Simulation summary

r2SCAN meta-GGA predicts that a SnS-type single-layer SiGeSeTe (top sublayer Si + Te, bottom sublayer Ge + Se) (relaxed from a polar start) (remark: not checked against measurements; another form is lower than the polar one) has a lattice constant along the armchair axis of 4.499 Å, a lattice constant along the zigzag axis of 3.949 Å, a thickness between its outer atomic planes of 2.67 Å, a polar displacement of the metals along the armchair axis of 0.484 Å and an electrostatic potential step (vacuum above minus below) of -0.210 V.